Calculated properties

Task: estimate the r²SCAN+rVV10 result for a surface F atom (bonded to Si, and to Al of the adsorbate; level with the adsorbate-free surface's top heavy atom) beside reacted AlCl3 (split into AlCl2F (with F from the slab, on F) and Cl (on Si)) on F-terminated Si(100)-(2×1) (one F per dimer atom) (coverage = 0.85/nm2) (remark: other products may be lower).
Answer: bond length F-Si 1.70 Å and bond length F-Al (to the adsorbate) 1.93 Å

Task: estimate the r²SCAN result for F on C's site in 4H-SiC [P63mc] (4H polytype, charge 0, Cs symmetry).
Answer: bond length F-Si (at the defect) 1.654 Å and net spin moment 1 μB